* antifluorite Rh₂As, at the r2SCAN equilibrium geometry: r2SCAN + Boltzmann transport with a constant mean free path (remark: this method missed its lab check) apparent Hall density at T = 295 K based on the magnitude of the average RH 2.27 ×10²² cm⁻³, Hall mobility at 295 K divided by the mean free path in nm 2.67 cm²/(V s)
* YMgAg (space group P-62m), r2SCAN structure: HSE06 + Boltzmann transport with a constant mean free path (remark: the same calculation in r2SCAN missed its lab check; so anisotropic that a polycrystal's value can lie far from the mean) apparent Hall density at T = 295 K based on the magnitude of the average RH 2.69 ×10²² cm⁻³, Hall mobility at 295 K divided by the mean free path in nm 1.63 cm²/(V s)
* LaNi2Si (space group R-3m), r2SCAN structure: PBEsol + Boltzmann transport with a constant mean free path (remark: the same calculation in r2SCAN missed its lab check; so anisotropic that a polycrystal's value can lie far from the mean) apparent Hall density at T = 295 K based on the magnitude of the average RH 5.10 ×10²² cm⁻³, Hall mobility at 295 K divided by the mean free path in nm 1.12 cm²/(V s)
* orthorhombic Rh₅Ge₃ (space group No. 55), r²SCAN geometry, c < a < b setting: PBEsol + Boltzmann transport with a constant mean free path (remark: the same calculation in r2SCAN missed its lab check) apparent Hall density at T = 295 K based on the magnitude of the average RH 5.55 ×10²² cm⁻³, Hall mobility at 295 K divided by the mean free path in nm 0.563 cm²/(V s)
* orthorhombic ZrNiSb (space group No. 62), geometry optimized at the r²SCAN level, axis convention b < a < c: LAK + Boltzmann transport with a constant mean free path (remark: the same calculation in r2SCAN missed its lab check) apparent Hall density at T = 295 K based on the magnitude of the average RH 1.66 ×10²² cm⁻³, Hall mobility at 295 K divided by the mean free path in nm 1.76 cm²/(V s)
* cubic Y₂C₃ (space group No. 220), at the r2SCAN equilibrium geometry: PBEsol + Boltzmann transport with a constant mean free path (remark: the same calculation in r2SCAN missed its lab check) apparent Hall density at T = 295 K based on the magnitude of the average RH 0.528 ×10²² cm⁻³, Hall mobility at 295 K divided by the mean free path in nm 2.37 cm²/(V s)
* Zr5Ge3 (space group P63/mcm), r2SCAN structure: r2SCAN+SOC + Boltzmann transport with a constant mean free path (remark: the same calculation in r2SCAN missed its lab check) apparent Hall density at T = 295 K based on the magnitude of the average RH 3.18 ×10²² cm⁻³, Hall mobility at 295 K divided by the mean free path in nm 0.771 cm²/(V s)
* antiperovskite Y₃TlC, at the r2SCAN equilibrium geometry: r2SCAN + Boltzmann transport with a constant mean free path (remark: this method missed its lab check; its Fermi surface is small, so slight doping could change this greatly) apparent Hall density at T = 295 K based on the magnitude of the average RH 0.0245 ×10²² cm⁻³, Hall mobility at 295 K divided by the mean free path in nm 6.79 cm²/(V s)
* tetragonal Hf₂Pt₃ (space group No. 139), at the r2SCAN equilibrium geometry: r2SCAN+SOC + Boltzmann transport with a constant mean free path (remark: the same calculation in r2SCAN missed its lab check; the lattice has imaginary phonons at 295 K in one or more functionals) apparent Hall density at T = 295 K based on the magnitude of the average RH 12.2 ×10²² cm⁻³, Hall mobility at 295 K divided by the mean free path in nm 0.374 cm²/(V s)
* hexagonal AlTi₄N₃ (space group No. 194), at the r2SCAN equilibrium geometry: LAK + Boltzmann transport with a constant mean free path (remark: the same calculation in r2SCAN missed its lab check) apparent Hall density at T = 295 K based on the magnitude of the average RH 1.73 ×10²² cm⁻³, Hall mobility at 295 K divided by the mean free path in nm 0.717 cm²/(V s)
* L12 PdCu₃, at the r2SCAN equilibrium geometry: r2SCAN+SOC + Boltzmann transport with a constant mean free path (remark: the same calculation in r2SCAN missed its lab check) apparent Hall density at T = 295 K based on the magnitude of the average RH 8.22 ×10²² cm⁻³, Hall mobility at 295 K divided by the mean free path in nm 0.915 cm²/(V s)
* HfWSi (space group Pnma), r2SCAN structure, axes b < a < c: PBEsol + Boltzmann transport with a constant mean free path (remark: the same calculation in r2SCAN missed its lab check) apparent Hall density at T = 295 K based on the magnitude of the average RH 2.72 ×10²² cm⁻³, Hall mobility at 295 K divided by the mean free path in nm 1.16 cm²/(V s)
* D8m V₅Si₃, at the r2SCAN equilibrium geometry: HSE06 + Boltzmann transport with a constant mean free path (remark: the same calculation in r2SCAN missed its lab check; the mean Hall coefficient's sign depends on the scattering that is assumed) apparent Hall density at T = 295 K based on the magnitude of the average RH 1.22 ×10²² cm⁻³, Hall mobility at 295 K divided by the mean free path in nm 1.55 cm²/(V s)
* orthorhombic Ca₂Cu (space group No. 62), geometry optimized at the r²SCAN level, axis convention b < a < c: PBEsol + Boltzmann transport with a constant mean free path (remark: the same calculation in r2SCAN missed its lab check; without dispersion, so weakly bound layers or chains may lie too far apart) apparent Hall density at T = 295 K based on the magnitude of the average RH 4.93 ×10²² cm⁻³, Hall mobility at 295 K divided by the mean free path in nm 0.597 cm²/(V s)
* trigonal Pt₂Al₃ (space group No. 164), at the r2SCAN equilibrium geometry: r2SCAN + Boltzmann transport with a constant mean free path (remark: this method missed its lab check) apparent Hall density at T = 295 K based on the magnitude of the average RH 1.43 ×10²² cm⁻³, Hall mobility at 295 K divided by the mean free path in nm 2.53 cm²/(V s)
* CaGa (space group Cmcm), r2SCAN structure, axes a < c < b: LAK + Boltzmann transport with a constant mean free path (remark: the same calculation in r2SCAN missed its lab check; the lattice has imaginary phonons at 295 K in one or more functionals; so anisotropic that a polycrystal's value can lie far from the mean) apparent Hall density at T = 295 K based on the magnitude of the average RH 1.34 ×10²² cm⁻³, Hall mobility at 295 K divided by the mean free path in nm 2.56 cm²/(V s)
* hexagonal Ni₂SbTe₂ (space group No. 194), at the r2SCAN equilibrium geometry: HSE06 + Boltzmann transport with a constant mean free path (remark: the same calculation in r2SCAN missed its lab check; without dispersion, so weakly bound layers or chains may lie too far apart; so anisotropic that a polycrystal's value can lie far from the mean) apparent Hall density at T = 295 K based on the magnitude of the average RH 1.00 ×10²² cm⁻³, Hall mobility at 295 K divided by the mean free path in nm 2.77 cm²/(V s)
* monoclinic LaPt₂Ge₂ (space group No. 14), structure optimized with r2SCAN, axes chosen so that a > c > b: r2SCAN + Boltzmann transport with a constant mean free path (remark: this method missed its lab check; the bands' parts of the mean Hall coefficient nearly cancel, so unequal scattering could change even its sign; so anisotropic that a polycrystal's value can lie far from the mean) apparent Hall density at T = 295 K based on the magnitude of the average RH 7.35 ×10²² cm⁻³, Hall mobility at 295 K divided by the mean free path in nm 0.406 cm²/(V s)
* beta-WP₂, r²SCAN geometry, a < c < b setting: r2SCAN+SOC + Boltzmann transport with a constant mean free path (remark: the same calculation in r2SCAN missed its lab check; so anisotropic that a polycrystal's value can lie far from the mean) apparent Hall density at T = 295 K based on the magnitude of the average RH 0.971 ×10²² cm⁻³, Hall mobility at 295 K divided by the mean free path in nm 1.54 cm²/(V s)
* beta-SrSi₂ (space group No. 141), at the r2SCAN equilibrium geometry: LAK + Boltzmann transport with a constant mean free path (remark: the same calculation in r2SCAN missed its lab check) apparent Hall density at T = 295 K based on the magnitude of the average RH 4.35 ×10²² cm⁻³, Hall mobility at 295 K divided by the mean free path in nm 0.578 cm²/(V s)
* tetragonal LaPd₂Ge₂ (space group No. 139), at the r2SCAN equilibrium geometry: r2SCAN + Boltzmann transport with a constant mean free path (remark: this method missed its lab check) apparent Hall density at T = 295 K based on the magnitude of the average RH 8.35 ×10²² cm⁻³, Hall mobility at 295 K divided by the mean free path in nm 0.606 cm²/(V s)
* orthorhombic TaNiB (space group No. 63), r²SCAN geometry, c < a < b setting: r2SCAN+SOC + Boltzmann transport with a constant mean free path (remark: the same calculation in r2SCAN missed its lab check; so anisotropic that a polycrystal's value can lie far from the mean) apparent Hall density at T = 295 K based on the magnitude of the average RH 3.54 ×10²² cm⁻³, Hall mobility at 295 K divided by the mean free path in nm 1.01 cm²/(V s)
* LaNi2Si2 (space group I4/mmm), r2SCAN structure: r2SCAN + Boltzmann transport with a constant mean free path (remark: this method missed its lab check; the bands' parts of the mean Hall coefficient nearly cancel, so unequal scattering could change even its sign) apparent Hall density at T = 295 K based on the magnitude of the average RH 9.90 ×10²² cm⁻³, Hall mobility at 295 K divided by the mean free path in nm 0.551 cm²/(V s)
* Mg2Ga5 (space group I4/mmm), r2SCAN structure: r2SCAN+SOC + Boltzmann transport with a constant mean free path (remark: the same calculation in r2SCAN missed its lab check) apparent Hall density at T = 295 K based on the magnitude of the average RH 2.08 ×10²² cm⁻³, Hall mobility at 295 K divided by the mean free path in nm 1.52 cm²/(V s)
* tetragonal BaZn₂Si₂ (space group No. 139), at the r2SCAN equilibrium geometry: r2SCAN + Boltzmann transport with a constant mean free path (remark: this method missed its lab check) apparent Hall density at T = 295 K based on the magnitude of the average RH 0.985 ×10²² cm⁻³, Hall mobility at 295 K divided by the mean free path in nm 2.22 cm²/(V s)
* La5Cu4P4O4Cl2 (space group I4/mmm), r2SCAN structure: r2SCAN + Boltzmann transport with a constant mean free path (remark: this method missed its lab check; may not be converged; so anisotropic that a polycrystal's value can lie far from the mean; numerically unsure, as it hardly conducts in one direction) apparent Hall density at T = 295 K based on the magnitude of the average RH 0.121 ×10²² cm⁻³
* Lu3Pd2Ga9 (space group Immm), r2SCAN structure, axes a < b < c: LAK + Boltzmann transport with a constant mean free path (remark: the same calculation in r2SCAN missed its lab check) apparent Hall density at T = 295 K based on the magnitude of the average RH 7.08 ×10²² cm⁻³, Hall mobility at 295 K divided by the mean free path in nm 0.237 cm²/(V s)
* tetragonal Hf₄CuP (space group No. 124), at the r2SCAN equilibrium geometry: r2SCAN+SOC + Boltzmann transport with a constant mean free path (remark: the same calculation in r2SCAN missed its lab check) apparent Hall density at T = 295 K based on the magnitude of the average RH 2.30 ×10²² cm⁻³, Hall mobility at 295 K divided by the mean free path in nm 1.50 cm²/(V s)
* L21 YPd₂Sn, at the r2SCAN equilibrium geometry: r2SCAN+SOC + Boltzmann transport with a constant mean free path (remark: the same calculation in r2SCAN missed its lab check; the lattice has imaginary phonons at 295 K in one or more functionals) apparent Hall density at T = 295 K based on the magnitude of the average RH 1.73 ×10²² cm⁻³, Hall mobility at 295 K divided by the mean free path in nm 2.51 cm²/(V s)
* tetragonal Pd₅ZnSe (space group No. 123), at the r2SCAN equilibrium geometry: r2SCAN + Boltzmann transport with a constant mean free path (remark: this method missed its lab check; the bands' parts of the mean Hall coefficient nearly cancel, so unequal scattering could change even its sign) apparent Hall density at T = 295 K based on the magnitude of the average RH 1.76 ×10²² cm⁻³, Hall mobility at 295 K divided by the mean free path in nm 1.22 cm²/(V s)
* monoclinic Pd₅B₂ (space group No. 15), structure optimized with r2SCAN, axes chosen so that a > c > b: LAK + Boltzmann transport with a constant mean free path (remark: the same calculation in r2SCAN missed its lab check) apparent Hall density at T = 295 K based on the magnitude of the average RH 6.73 ×10²² cm⁻³, Hall mobility at 295 K divided by the mean free path in nm 0.617 cm²/(V s)
* 4H-Ag (space group P63/mmc), r2SCAN structure: LAK + Boltzmann transport with a constant mean free path (remark: the same calculation in r2SCAN missed its lab check) apparent Hall density at T = 295 K based on the magnitude of the average RH 8.34 ×10²² cm⁻³, Hall mobility at 295 K divided by the mean free path in nm 0.871 cm²/(V s)